transition-state theory on r2SCAN+rVV10 predicts that the reaction O-H* + SiH3(NiPr2) → O-SiH3* + HNiPr2 (first ligand exchange) on m-HfO<sub>2</sub>(-111) carrying 2.3 terminal OH/nm², 2.3 bridging OH/nm² and 2.3 H<sub>2</sub>O/nm² (1.31 nm² surface cell) (remark: this method missed its lab check on barriers; a higher saddle may lie on the way; the products lie above the transition state) has a base-10 logarithm of the rate constant (s⁻¹) at 100 °C, with the adsorbed state as the initial state of 9.7, a base-10 logarithm of the rate constant (s⁻¹) at 200 °C, with the adsorbed state as the initial state of 10.1, a base-10 logarithm of the rate constant (s⁻¹) at 300 °C, with the adsorbed state as the initial state of 10.4 and a base-10 logarithm of the rate constant (s⁻¹) at 400 °C, with the adsorbed state as the initial state of 10.6.
PBEsol ΔSCF on r2SCAN+rVV10 geometries gives a surface Zr atom (bonded to 6 O, and to Cl of the adsorbate; 1.6 Å below the adsorbate-free surface's top heavy atom) beside the adsorbed product of the step O-H* + SiH2Cl2 → O-SiH2Cl* + HCl on surface-hydroxylated m-ZrO<sub>2</sub>(-111) (4.5 OH_br/nm²) (coverage = 0.75/nm2) (remark: its lab check passed, but had no case like this; the product may have lower forms; less sure for a transition metal in a compound) a zirconium 3d5/2 core-electron binding energy shift (ΔCEBE) from the same level in the substrate of 0.01 eV.
r²SCAN predicts that an O atom (bonded to 1 In, 2 Ga and 1 Zn; 2.99 Å from the defect) at interstitial H (charge +1; as a hydroxyl; nearest metals Ga at 2.4 Å, Ga at 2.6 Å, In at 2.8 Å, In at 3.1 Å and Zn at 3.3 Å) in low-density amorphous structure of InGaZnO<sub>4</sub> at 5.24 grams per cubic centimetre (remark: such values missed their lab check; a learned potential made the glass; includes a lasting rearrangement of the glass) has a ¹⁷O quadrupolar coupling constant C_Q of -2.18 MHz and an electric field gradient asymmetry parameter of 0.28.
r2SCAN+rVV10//rev-vdW-DF2 gives the reaction Hf(CH3O)(MeCp)(CH3)* → Hf(CH3O)(CH3)* + (MeCp)* on Si-terminated HfSi(210) (axes b < c < a) (remark: the same calculation in rev-vdW-DF2 missed its lab check; the barrier may be too low, as DFT didn't follow the whole path; a much lower path may exist) a reaction barrier measured from the adsorbed reactant of 2.13 eV.
PBEsol + defect scattering theory gives Cl on Si's site near Si on Ti's site in TiSi2 (Fddd) (with a the shortest axis and c the longest) (remark: not checked against measurements) an average residual resistivity per at.% over crystal directions, dilute limit of 35.2 μΩ cm per at.%.
r2SCAN+rVV10 gives the band of the rock of CH3 bonded to Si (mixed with the antisymmetric Si-C stretch of CH3 bonded to Si; the 2nd highest in wavenumber of 3 such; 2 modes per cell) at the reacting site before the step O-SiMe3* + HfCl4 → O-HfCl3* + SiMe3Cl (earlier: SiMe3(NMe2) binds at O-H and loses NMe2 as HNMe2) on α-cristobalite SiO<sub>2</sub>(101) surface with 4.9 single silanol groups per nm² (cell area 1.6 nm²) a proportion of the band due to the named motion of 58 %.
r2SCAN on HSE06 geometries predicts that C on O's site next to Mg on Hf's site in HfZrO4 (Pc) (polar orthorhombic phase, Hf and Zr in alternate (001) planes, charge +1, spin 1/2, on the O site with 2 Hf and 1 Zr at a mean 2.11 Å, about C1 symmetry, nucleus: O with 1 Mg at 2.03 Å, 2 Zr at 2.15 to 2.17 Å and 1 Hf at 2.22 Å, 3.22 Å from the atom with the most spin) (remark: this charge is never the stable one) has a C<sub>Q</sub>(¹⁷O) of 1.37 MHz and a net spin within the atom's Voronoi cell of 0.019 electrons.
HSE predicts that a substitutional Zn impurity at the Ga site next to an O-site vacancy in β-Ga<sub>2</sub>O<sub>3</sub> (C2/m, #12) (charge-state-specific ground-state geometry) (remark: not checked against measurements) has a relaxation volume for q = -1, E<sub>F</sub> at the VBM of 0.2 Å^3, an Ω<sub>rel</sub> for q = -1 with E<sub>F</sub> at the conduction-band minimum of -7.2 Å^3, a dE_f/dε_∥ ((001) biaxial strain, tension positive, charge state -1, E<sub>F</sub> = E<sub>VBM</sub>) of 43 meV/% and a formation energy strain slope, uniaxial tension ∥ [100], q = -1, E<sub>F</sub> − E<sub>VBM</sub> = 0 of -43 meV/%.
LC-ωPBE-D3(BJ)/SMD//B3LYP-D4 gives the aqueous oxidation of the Si-H bond of SiH2(SiH3)-H (a cluster model of silicon) by H2O2 with F⁻ (3 further explicit waters, etchant at 1 mol/L, its parts already together, multistep oxidation) (remark: this method missed its lab check) an overall free-energy barrier ΔG‡ (25 °C, largest climb from the reactants or any earlier minimum) of 148.1 kJ/mol and a log10 of the Eyring rate constant per bond (s⁻¹) at 25 °C and 1 M preassociated etchant of -13.2.
r²SCAN predicts that V-substituted 4H-SiC (P63mc, 2.78% of C atoms replaced, dopant density 1.3×10²¹ cm⁻³) (periodic array of neutral dopants, site beside 4 Si (hexagonal), at the undoped r2SCAN lattice, third-lowest competing form, site symmetry 3m) (remark: not checked against measurements) has an energy relative to the preferred form with site symmetry m of 1.55 eV, an avg. NN bond length at the V atom of 2.286 angstrom, a smallest interatomic separation between V and its nearest neighbors (NN) of 2.180 angstrom, a longest first-neighbour distance around the vanadium atom of 2.321 angstrom, a displacement Δr of V relative to the host lattice site of 0.75 angstrom and a spin magnetic moment per dopant atom of 1 μB.
r²SCAN predicts that Na on Si's site in HfSiO4 (I41/amd) has a Q<sub>Bader</sub>(Na), q = +3 of 0.87 e, a Q<sub>Bader</sub>(Na), q = +2 of 0.85 e, a Q<sub>Bader</sub>(Na), q = 0 of 0.85 e, a Q<sub>Bader</sub>(Na), q = -2 of 0.86 e and a Q<sub>Bader</sub>(Na), q = -3 of 0.84 e.
r²SCAN predicts that the recoil ejection of Ti from the surface of TiN(100) with O on N sites, 2.8 per nm², starting from the bare surface (kick along the outward normal to Ti, 3 Ti-N and 2 Ti-O bonds to the surface, 0.22 Å below the highest atom, 0.71 nm² cell at 0 K) (remark: not checked against measurements; the free atom's calculated spin isn't the real one's) has an unrelaxed removal energy of neutral Ti (all atoms fixed) of 8.21 eV.